Computed values

Task: estimate the HSE06 result for a S–Sr defect pair (SO–SrHf) in monoclinic hafnium dioxide (charge state +1, total spin 1/2, O site with CN = 3 (avg. O–Hf 2.08 Å), point group ≈ C1) (remark: this charge is never the stable one).
Answer: integrated spin density summed over all Hf sites 0.01 electrons, integrated spin density summed over all O sites 0.48 electrons, integrated spin density summed over all S sites 0.48 electrons and integrated spin density summed over all Sr sites 0.02 electrons